{"formula": "(001)-oriented C54-TiSi₂ surface", "case": "8.5 Å thick film", "xc": "r2SCAN meta-GGA", "E_surf [J/m^2]": 2.0}